First-principles data

Formula; Space group; Case; Functional; Remark; Result; measured
orthorhombic Ca4NBiTe; #63; -; DFT (PBEsol); -; minimum optical phonon frequency ω_min at the Γ point (imaginary modes negative) 62.89 1/cm; -
Cu3Au-type CrPt3; -; -; DFT (PBEsol); -; magnetic moment 0.67 Bohr magnetons per atom; saturation moment per atom 0.545 μB (Cu3Au type, 0 K, ordered state)
InSb-I; -; (001)-plane biaxial strain: +2%; PET-OMAD-S+D3(BJ) (machine-learned potential); -; "mean phonon thermal conductivity κ_ph at a temperature of 300 K 11.87 W/(m·K); κ_lat ⊥ c at 300 K 11.96 W/(m·K); phonon thermal conductivity along the c-axis at 300 K 11.69 W/(m·K); directionally averaged lattice thermal conductivity at 300 K without isotope scattering 11.94 W/(m·K)"; "InSb (F-43m): thermal conductivity 0.16 W/(cm K), or 16 W/(m K) (300 K, lattice part, n-type); unstrained InSb (sphalerite, F-43m): thermal conductivity 16 W/(m K) (300 K); unstrained InSb (zincblende, F-43m): thermal conductivity 18 W/(m K) (298 K)"
LuCoIrGe2; I-4m2; -1.5% biaxial strain in the (001) plane; rev-vdW-DF2; -; "density of electronic states g(E) within roughly 0.2 eV on either side of the Fermi level 0.410 states/eV per atom; energy relative to the unstrained structure 5.812 meV atom⁻¹; avg. in-plane stress (+ = tension) -3.924 GPa"; -
2H-YCuO2; P63/mmc; +0.8% uniaxial strain along [0001]; DFT (r2SCAN); -; mean atomic volume 15.3 Å³ per atom; -
SrPdCd4; P-6m2; -; DFT (PBEsol); -; minimum optical phonon frequency ω_min at the Γ point (imaginary modes negative) 44.47 1/cm; -
orthorhombic ordered Sn0.25Si0.75; #59; (010)-plane biaxial strain: -2.25%; DFT (PBEsol); -; minimum optical phonon frequency ω_min at the Γ point (imaginary modes negative) 66.57 1/cm; -
CsCl-type PdAl; -; (001)-plane biaxial strain: +1.2%; DFT (PBEsol); "doubtful: the k-mesh, or the interpolation on it, may be too coarse; without LO-TO splitting"; ω_max(Γ) 236 1/cm; -
MgHg2Se3; Cmc21; -; PET-OMAD-S (machine-learned potential); without LO-TO splitting; ω_max(Γ) 272 1/cm; -
tetragonal Ta4FeCo; #97; -; DFT (PBEsol); -; "elastic stiffness c33 365.1 GPa; elastic stiffness c44 66.63 GPa; Poisson's ratio ν_H in the Hill approximation 0.364; polycrystalline P-wave velocity 4.653 km s⁻¹; isotropic aggregate V_S 2.150 km s⁻¹; Debye characteristic temperature from elastic data 291.5 K"; -
orthorhombic NbRh5; #65; (001)-plane biaxial strain: +2.4%; HISS; -; "density of electronic states g(E) within roughly 0.2 eV on either side of the Fermi level 0.450 states/eV per atom; energy relative to the unstrained structure 22.30 meV atom⁻¹; avg. in-plane stress (+ = tension) 10.32 GPa"; -
hexagonal Sr2PtCuAs2; #187; -; DFT (r2SCAN); -; "volumetric mass density 6.993 g/cm3; mean nearest-neighbor separation 2.736 Å; length of lattice vector a 4.248 Å; length of lattice vector c 8.871 Å; average distance from the Pt site to its 3 nearest neighbors 2.452 Å"; -
monoclinic LaCN2I; #11; -; DFT (PBEsol); -; mean atomic volume 17.9 Å³ per atom; -
monoclinic ordered K0.4Li0.6I; #12; -; MACE-MPA-0+D3(BJ) (machine-learned potential); -; "arithmetic mean of the Voigt and Reuss shear moduli 7.80 GPa; E_Hill 20.21 GPa; Poisson's ratio ν_H in the Hill approximation 0.295; polycrystalline P-wave velocity 2.700 km s⁻¹; isotropic aggregate V_S 1.456 km s⁻¹; Debye characteristic temperature from elastic data 150.7 K"; -
triclinic Bi3SbS4Br4; #1; (100)-plane biaxial strain: +2.4%; rVV10; -; theoretical minimum vertical band gap 1.490 eV; -
ZrPdIn; Cmcm; -; MACE-MPA-0 (machine-learned potential); -; "arithmetic mean of the Voigt and Reuss shear moduli 31.18 GPa; E_Hill 84.41 GPa; Poisson's ratio ν_H in the Hill approximation 0.354; polycrystalline P-wave velocity 3.960 km s⁻¹; isotropic aggregate V_S 1.884 km s⁻¹; Debye characteristic temperature from elastic data 233.7 K"; -
tetragonal RbAlF4; #123; -; DFT (PBEsol); -; minimum optical phonon frequency ω_min at the Γ point (imaginary modes negative) 72.92 1/cm; -
rhombohedral ordered InP0.5As0.5; #160; -; DFT (r2SCAN); without LO-TO splitting; ω_max(Γ) 325 1/cm; -
tetragonal In3AuAs4; #121; -; DFT (r2SCAN); -; "volumetric mass density 6.358 g/cm3; mean nearest-neighbor separation 2.567 Å; length of lattice vector a 5.943 Å; length of lattice vector c 12.44 Å; average distance from the As site to its 4 nearest neighbors 2.615 Å"; -
YbHgSn; P63mc; +1% biaxial strain in the (0001) plane; hybrid DFT (HSE06); -; theoretical band gap 0.00 eV; -
tetragonal Rb2CdF2Br2; #139; -; hybrid DFT (HSE06); doubtful; harmonic mean of the directional hole effective masses 2.105 m0; -
TaNO; I41md; -1.5% biaxial strain in the (001) plane; DFT (PBEsol); -; "minimum optical phonon frequency ω_min at the Γ point (imaginary modes negative) 106.4 1/cm; mean clamped-ion dielectric constant 7.403; n_∞ (orientational average) 2.721"; -
monoclinic Hg2Sn2BiAs3; #5; -; rSCAN; doubtful: it includes the strain energy of another functional's geometry; formation energy 0.01 eV atom⁻¹; -
NiCu6Zn; P4/mmm; -; optB88-vdW; doubtful: it includes the strain energy of another functional's geometry; formation energy -0.02 eV atom⁻¹; -